DFT results

* PbAgBrCl₂ (space group P2₁/m, no. 11): r2SCAN+rVV10 nearest neighbours (Ag–Cl) 2.54 Å, nearest neighbours (Ag–Br) 2.71 Å, nearest neighbours (Pb–Cl) 2.82 Å
* Ga₉Co₃Tb₂ (space group Cmcm, no. 63): r²SCAN nearest neighbours (Co–Ga) 2.48 Å, nearest neighbours (Tb–Ga) 2.95 Å
* NaBr₁₁ (space group P1̄, no. 2): r2SCAN+rVV10 nearest neighbours (Br–Br) 2.38 Å, nearest neighbours (Na–Br) 2.89 Å
* IrMg₄ (space group I4/m, no. 87): r²SCAN nearest neighbours (Mg–Mg) 2.81 Å, nearest neighbours (Mg–Ir) 2.86 Å